RuAuZn2 [P4/mmm, #123] by MACE-MPA-0 (machine-learned potential) -> bulk modulus B0 142 GPa
SnHg3Se2Te2 [Fmm2, #42] by PBEsol -> bulk modulus B0 53 GPa
NaMgRhH6 [F-43m, #216] by MACE-MPA-0 (machine-learned potential) -> bulk modulus B0 52 GPa
LaGa6Zn [P4/mmm, #123] by PBEsol -> bulk modulus B0 74 GPa
L12 TiNi3 [Pm-3m] by EAM (force field) -> bulk modulus B0 141 GPa
GaAl4Sb5 [I-4m2] by PET-OMAD-S (machine-learned potential) -> bulk modulus B0 47 GPa
Ca2WO5 [C2/c, #15] by r²SCAN -> bulk modulus B0 110 GPa
TiNiIn5 [P4/mmm, #123] by PBEsol -> bulk modulus B0 85 GPa
AgCuGa2Te3S [Cm, #8] by PET-MAD-S 1.6+D3(BJ) (machine-learned potential) -> bulk modulus B0 55 GPa
NiGaP [F-43m, #216] by PBEsol -> bulk modulus B0 139 GPa
MgZnPoTe [Cc, #9] by PBEsol -> bulk modulus B0 39 GPa
Cs3SO4Cl [P-43m, #215] by vdW-DF2 -> bulk modulus B0 27 GPa